Calculations on a (11-20)-oriented LuO3Y surface (space group P3m1) (3.6 Å slab) with DFT-PBEsol yield an ionization potential (IP) of 4.7 eV.
With HSE06@PBE, we obtain for a (11-20)-oriented AlAs3GaIn surface (space group P3m1) (6.2 Å slab) an ionization potential (IP) of 5.5 eV.
With rev-vdW-DF2, we obtain for a two-dimensional (2D) nanosheet of ordered InTe0.5Se0.5 (space group P6_3mc) (2 monolayers) (remark: doubtful) an ionization potential (IP) of 5.3 eV.
Calculations on a (10-11)-oriented R8 elemental silicon surface (space group R-3) (19.6-Å-thick slab passivated with hydrogen) with HSEsol yield an ionization potential (IP) of 4.3 eV.